Calculated properties

## Ca4Zn2N2BiSb [#123], strained +4.5% in shear between [001] and [110]
TM results
N(E) within ~0.2 eV of E_F: 0.097 states/eV per atom
E_strain: 7.859 meV/atom
shearing stress: 2.784 GPa

## InGa3Al2As2Sb4 [#1], +2% axial strain in the [010] direction
HSE12 results
calculated bandgap: 1.11 eV

## Ni3Cu3Ga2 [#47], +1.5% (010) biaxial strain
PET-OMat-S (machine-learned potential) results
average volume per atom: 12.0 Å³/atom

## Ru3ZnGe2 [#123], under 9 GPa
r²SCAN results
N(E) within ~0.2 eV of E_F: 0.623 states/eV per atom

## CTe2 [#60]
rVV10 results
average volume per atom: 33.7 Å³/atom

## SrMn2N3 [#63], -0.75% (010) biaxial strain
GGA-PBEsol results
N(E) within ~0.4 eV of E_F: 0.583 states/eV per atom
E_strain: 1.423 meV/atom
average in-plane normal stress (+ tensile, − compressive): -1.746 GPa

## YAsS [#62]
r²SCAN results
average volume per atom: 20.8 Å³/atom

## SrPtGa6 [#123]
GGA-PBEsol results
bulk modulus K: 77 GPa

## CsTlAg2Br4 [I222]
HSEsol results
calculated direct gap E_g,dir: 3.986 eV
harmonic mean of the directional hole effective masses: 0.685 m₀

## BaCuTeO6 [#149]
MACE-MPA-0 (machine-learned potential) results
lowest Γ-point phonon frequency excluding acoustic modes (imaginary reported as negative): 78.49 cm^-1

## C10H10Br6IN2P [#12]
rVV10 results
average volume per atom: 16.0 Å³/atom

## MoCo3Si5 [#156]
PET-OMat-S (machine-learned potential) results
lowest Γ-point phonon frequency excluding acoustic modes (imaginary reported as negative): 107.0 cm^-1